DFT results

GaAgTe4 (P2/m), at 1 GPa / DFT (PBEsol) (remark: without LO-TO splitting) / highest-frequency Γ mode without LO–TO splitting 163 cm⁻¹
BTe (P-3m1) / HSE06+D3 (remark: without LO-TO splitting) / highest-frequency Γ mode without LO–TO splitting 1011 cm⁻¹
TiIr2Al (Fm-3m) / DFT (r2SCAN) (remark: without LO-TO splitting) / highest-frequency Γ mode without LO–TO splitting 315 cm⁻¹
BaCu2S2 (P-3m1) / DFT (r2SCAN) (remark: without LO-TO splitting) / highest-frequency Γ mode without LO–TO splitting 304 cm⁻¹
Ca2CdTeO6 (R3) / DFT (r2SCAN) (remark: without LO-TO splitting) / highest-frequency Γ mode without LO–TO splitting 707 cm⁻¹
Cu2InGaSe2S2 (Fmm2), -0.75% uniaxial strain along [010] / SevenNet-0 (machine-learned potential) (remark: without LO-TO splitting) / highest-frequency Γ mode without LO–TO splitting 282 cm⁻¹
NbCrN (P4/nmm), +1.5% shear strain between [100] and [001] / DFT (r2SCAN) (remark: without LO-TO splitting) / highest-frequency Γ mode without LO–TO splitting 574 cm⁻¹
InAlP2 (P-4m2) / PBEsol+D3(BJ)-ATM+SOC (remark: without LO-TO splitting) / highest-frequency Γ mode without LO–TO splitting 432 cm⁻¹